formula & space group & case & method & remark & result \\
\hline
amorphous AlN with one added Rh atom & - & q = +1, EF = Eg/2 above the VBM, average of the lowest-energy sites of all cells & PBEsol on r2SCAN geometries & not checked against measurements; a learned potential made the glass; the glass settled further in some cells & solution energy with bulk rhodium as the reference state 1.85 eV; solution energy with a gas-phase Rh atom as reference -4.82 eV \\
vanadium mononitride & P-6m2, hexagonal & point defect Ge_{V} & PBEsol on r2SCAN geometries & not checked against measurements & heat of solution of germanium (references: bulk Ge and bulk V) 5.43 eV \\
Ti2AlC & P63/mmc & interstitial Cr & RPBE on r2SCAN geometries & not checked against measurements & E_sol(Cr) vs. bulk Cr 2.10 eV \\
niobium mononitride & P-6m2, hexagonal & point defect Li_{Nb} & PBEsol on r2SCAN geometries & not checked against measurements & heat of solution of lithium (references: bulk Li and bulk Nb) 2.29 eV \\
HfB2 & P6/mmm & Zr on Hf's site, rich limits set by the pure elements or spontaneous vacancies, ignoring other compounds & PBEsol on r2SCAN geometries & not checked against measurements; may not be converged with the cell's size & solution energy of Zr under Hf-rich conditions, relative to bulk Zr 0.00 eV; solution energy of Zr under B-rich conditions, relative to bulk Zr -3.24 eV \\
Sn interstitial in amorphous SiBCN with an H content of 8% & - & q = +2, EF = Eg/2 above the VBM, average of the lowest-energy sites of all cells & DD-PBE0 on r2SCAN geometries & not checked against measurements; the glass is a bond-switching model; the guest binds to a flaw of the glass in some cells; the glass settled further in some cells & solution energy with a gas-phase Sn atom as reference -1.63 eV \\
titanium tantalum nitride TiTaN2 & I41/amd, tetragonal & point defect Be_{i}, ordered alloy & PBEsol on r2SCAN geometries & not checked against measurements & E_sol(Be) vs. bulk Be 3.97 eV \\
CNTi2 & I41/amd, tetragonal & point defect Ca_{Ti}, ordered alloy & RPBE on r2SCAN geometries & not checked against measurements & heat of solution of calcium (references: bulk Ca and bulk Ti) 3.55 eV \\
excess Bi atom dissolved in porous OSG (SiCOH) at two methyl groups per three Si & - & q = +2, EF = Eg/2 above the VBM, average of the lowest-energy sites of all cells & r2SCAN+rVV10 on r2SCAN geometries & not checked against measurements; the glass is a bond-switching model & solution energy with bulk bismuth as the reference state 5.19 eV; solution energy with a gas-phase Bi atom as reference 2.64 eV \\
zirconium disilicide & Cmcm, orthorhombic & point defect Ta_{i} & optB86b-vdW on r2SCAN geometries & not checked against measurements & E_sol(Ta) vs. bulk Ta 2.79 eV \\
zirconium mononitride & Fm-3m, cubic & point defect Pd_{Zr} & optB86b-vdW on r2SCAN geometries & not checked against measurements & heat of solution of palladium (references: bulk Pd and bulk Zr) 4.61 eV \\
trinickel silicide & Pm-3m, cubic & point defect Cd_{Ni}, Δμi ≤ 0 and vacancy E_f ≥ 0 as the only bounds on the rich limits, no limits from other compounds & RPBE on r2SCAN geometries & not checked against measurements & solution energy of Cd under Ni-rich conditions, relative to bulk Cd 2.04 eV; solution energy of Cd under Si-rich conditions, relative to bulk Cd 1.47 eV \\